Calculated properties

| Crystal | Symmetry | Functional | Result |
|---|---|---|---|
| orthorhombic CuHgSBr | Pmma | r²SCAN+rVV10 | S quadrupolar coupling constant CQ (absolute value) 14.6 MHz; max. NQR freq. (S) 7.52 MHz |
| Hf2Ni2Sn | P4/mbm | r2SCAN meta-GGA | Ni quadrupolar coupling constant CQ (absolute value) 13.5 MHz; max. NQR freq. (Ni) 6.73 MHz; Vzz(Sn) 9.74 ×10²¹ V/m²; Sn-site field-gradient asymmetry parameter 0.00 |
| rhombohedral NaBa3RhO6 | R-3c | r2SCAN meta-GGA | O quadrupolar coupling constant CQ (absolute value) 5.70 MHz; max. NQR freq. (O) 1.65 MHz |
| TaMoPt6 | Pmm2 | r2SCAN meta-GGA | Mo quadrupolar coupling constant CQ (absolute value) 1.24 MHz; max. NQR freq. (Mo) 0.342 MHz |
| tetragonal Ca2Pd3CuSn4 | P-4m2 | r2SCAN meta-GGA | Cu quadrupolar coupling constant CQ (absolute value) 3.63 MHz; max. NQR freq. (Cu) 1.82 MHz |
| monoclinic RbCuGaF6 | C2 | r²SCAN+U | Cu quadrupolar coupling constant CQ (absolute value) 144 MHz; max. NQR freq. (Cu) 71.9 MHz; Vzz(Ga) 2.78 ×10²¹ V/m²; Ga-site field-gradient asymmetry parameter 0.71; Ga quadrupolar coupling constant CQ (absolute value) 11.5 MHz; max. NQR freq. (Ga) 6.20 MHz |
| Ce5Ga2Ge | I4/mcm | r2SCAN meta-GGA | Ge quadrupolar coupling constant CQ (absolute value) 25.6 MHz; max. NQR freq. (Ge) 4.27 MHz |
| monoclinic Ba3PdBi | P2_1/m | r²SCAN+rVV10 | Bi quadrupolar coupling constant CQ (absolute value) 148 MHz; max. NQR freq. (Bi) 24.6 MHz |